Formula, System, Theory, Remark, Result
O vacancy in the vicinity of the a-InGa₃Zn₂O₈/a-HfO₂ interface, "1.4 Å into the amorphous InGa3Zn2O8 from interface 1, at a site bonded to 2 Ga + 1 Hf", hybrid DFT (HSE06), one site in one model; a metastable level; the glass itself may hold the carrier; includes a wider rearrangement of the stack; not converged with the cell's size; this method missed its lab check, thermodynamic transition level ε(+1/0) relative to the valence band maximum of amorphous InGa₃Zn₂O₈ 2.10 eV; (+1/0) charge transition level below the CBM of amorphous InGa₃Zn₂O₈ 0.76 eV; thermodynamic transition level ε(+1/0) relative to the valence band maximum of amorphous HfO₂ 1.58 eV; (+1/0) charge transition level below the CBM of amorphous HfO₂ 3.98 eV
O vacancy in the vicinity of the a-InGa₃Zn₂O₈/a-Al₂O₃ interface, "1.6 Å into the amorphous InGa3Zn2O8 from interface 2, at a site bonded to 1 Ga + 2 Zn", HISS, one site in one model; a metastable level in HSE06; the glass itself may hold the carrier; the same calculation in HSE06 missed its lab check, thermodynamic transition level ε(+1/0) relative to the valence band maximum of amorphous InGa₃Zn₂O₈ 3.16 eV